Simulation summary

We ran r2SCAN molecular dynamics on one impact of a neutral 25 eV Xe atom on Br-terminated Si(100)-(2×1) (one Br per dimer atom) (incident along the normal, on a line that passes 0.93 Å from Br 2.1 Å above the top and 0.70 Å from Si at the top, slab at 0 K, at the moment of the greatest force on the projectile) (remark: one trajectory, not a mean) and found that its projectile force F_proj is 23.4 eV/Å, its d(projectile–nearest Br) is 2.06 Å, its instantaneous penetration depth of the projectile from the topmost host atom (negative above it) is -3.55 Å and its projectile KE is 10.79 eV.
When one impact of a neutral 5 eV Cl atom on free monolayer of h-BN (incident along the normal, aimed at a point 0.1 Å from the highest B atom, on a line that passes 0.10 Å from B at the top and 1.38 Å from N at the top, slab at 0 K, at the moment of the greatest force on the projectile) is calculated with r2SCAN molecular dynamics (remark: one trajectory, not a mean), the projectile force F_proj is 13.6 eV/Å, the d(projectile–nearest B) is 1.57 Å, the instantaneous penetration depth of the projectile from the topmost host atom (negative above it) is -1.60 Å and the projectile KE is 0.79 eV.